When CsKNaBP2 in P4/nmm is calculated with r²SCAN, the atomic volume is 30.7 A^3/atom.
We ran r2SCAN+rVV10 on GaPdF7 in P-1, No. 2 and found that its atomic volume is 11.6 A^3/atom.
We ran r2SCAN+rVV10 on magnesium tin nitride (MgSnN2) in P3m1, No. 156 and found that its atomic volume is 12.4 A^3/atom.
We ran r2SCAN+rVV10 on ZnBe3Se4 in I-42m and found that its atomic volume is 18.3 A^3/atom.
When WTi4Sc3N8 in R-3m, No. 166 is calculated with r²SCAN, the atomic volume is 10.1 A^3/atom.
When PbSiC2 in P3m1 is calculated with GGA-PBEsol, the atomic volume is 13.9 A^3/atom.
We ran r2SCAN+rVV10 on NH4Mo3S6·NH3 in P1 and found that its atomic volume is 13.3 A^3/atom.
When ordered NiGe0.25Si1.75 in P-43m, No. 215 is calculated with GGA-PBEsol, the atomic volume is 13.3 A^3/atom.
When Rh6NiMg4As6 in I-4m2, No. 119 is calculated with r²SCAN, the atomic volume is 15.3 A^3/atom.
We ran r2SCAN+rVV10 on Ti6N7 in P-3m1, No. 164 and found that its atomic volume is 9.4 A^3/atom.
When Li3AlO3 in C2221 is calculated with r²SCAN, the atomic volume is 9.1 A^3/atom.
We ran r²SCAN on Ba2YTaO6 in I4/m and found that its atomic volume is 15.1 A^3/atom.
When Cu3NaO4 in Pm-3n, No. 223 is calculated with r2SCAN+U+rVV10, the atomic volume is 9.9 A^3/atom.
When Sn3Na2O7 in P-1, No. 2 is calculated with r²SCAN, the atomic volume is 14.1 A^3/atom.
When AlMg2Ca2LiN4 in P21/c, No. 14 is calculated with r²SCAN, the atomic volume is 12.3 A^3/atom.
When SnBeK2Se4 in I-42m, No. 121 is calculated with GGA-PBEsol, the atomic volume is 25.4 A^3/atom.